Crystal; System; Method; Remark; Gallium-71 quadrupolar coupling C_Q [MHz]
a-InGaZnO4 cooled at a rate of 3 × 10¹² K/s; "Ga atom (bonded to 4 O; 3.21 Å from the defect) at interstitial H (charge -1; as a hydroxyl; nearest metals Ga at 2.4 Å, In at 2.7 Å, Ga at 2.7 Å, In at 2.9 Å and Ga at 3.2 Å)"; LAK on r²SCAN geometries; "such values missed their lab check; a learned potential made the glass; it may ionize in a larger cell; metals trap two of the electrons, and in HSE06 such forms are almost never as stable as charge +1"; 11.8